DFT results

## amorphous oxide with a metal composition of In:Ga:Zn = 1:1:2, O atom (bonded to 2 In and 1 Ga; 2.78 Å from the defect) at interstitial H (charge -1; as a hydroxyl; nearest metals Zn at 2.3 Å, Zn at 2.4 Å, In at 2.5 Å, Ga at 2.6 Å and Ga at 2.8 Å)
HSE06 on r²SCAN geometries results
remark: such values missed their lab check; a learned potential made the glass; it may ionize in a larger cell; metals trap two of the electrons, and in HSE06 such forms are almost never as stable as charge +1
quadrupole coupling C_Q of ¹⁷O: 5.05 MHz

## gaseous NHBr⁺, triplet, cation of: bromohydridonitrogen
ωB97M-V//ωB97X-D3(BJ) results
remark: the singlet is spin-contaminated, so the true gap may differ much; a ground state's spin is unsure
electronic energy of the singlet relative to the triplet: 0.04 eV

## a-MgSiO₃, reaction Si-O + HF → Si-F + H-O of one molecule with one Si-O bond, 3-bond average, typical sites
PBE0-D3(BJ) on r²SCAN+rVV10 geometries results
remark: barely checked against measurements; a learned potential made the glass; probably about 0.2 eV too low, to judge by coupled cluster on molecules; the search is unsure in glasses with a metal; many such bonds gave no path; at some sites the attacked bond doesn't fully break; at some sites a higher saddle may lie on the way; at some sites it includes the molecule's move from another atom, where it may react more easily
activation barrier (from the molecule's lowest state beside the bond): 1.42 eV

## surface reaction PF₃_ads → PF₂_ads + F_ads on single-crystal Co(0001)
rev-vdW-DF2 results
P-F distance in the transition state (breaking bond): 2.15 Å
magnitude of the transition state's imaginary frequency (rigid slab): 213 cm-1
net Bader charge on the adsorbate in the transition state: -0.56 e
zero-point correction to the forward barrier: -0.05 eV

## amorphous InGaZnO₄, Zn atom (neighbours O at 1.93, 2.06, 2.07, 2.17 and 2.22 Å; nearest metal Zn at 2.66 Å), non-defective cell, melt-quench realization 8
r²SCAN ΔSCF results
remark: not checked against measurements; a learned potential made the glass
core-level Zn 2p binding-energy shift (relative to its element's mean in the defect-free film): 0.01 eV

## hexagonal La2O3 (P-3m1), Zn on La's site, net spin 3 μB at charge +2 and 2 μB at charge +1
HISS results
remark: the same atoms are lower as another defect; the spin is unsure; such values missed their lab check
emission width at 0 K (electron capture at charge +2): 0.48 eV

## amorphous ternary oxide containing indium and zinc in a mole ratio of 5 to 1, O atom (bonded to 2 In and 2 Zn at 1.89 to 2.28 Å), non-defective cell, melt-quench realization 1
LAK on r²SCAN geometries results
remark: such values missed their lab check; a learned potential made the glass
quadrupole coupling C_Q of ¹⁷O: -2.23 MHz

## gas-phase reaction Al(CH3CH(CH2)CH3)2(acac) → Al(CH3CH(CH2)CH3)2 + acac, acac: acetylacetonate
r²SCAN+rVV10//PBE0-D3(BJ) results
remark: not checked against measurements
reaction enthalpy at 298 K: 567.3 kJ/mol